GFN1-xTB (tight binding) run on NbMoSe4 (space group Cm, monoclinic), -0.75% [100] uniaxial strain finished: cell volume per atom = 18.2 Å3/atom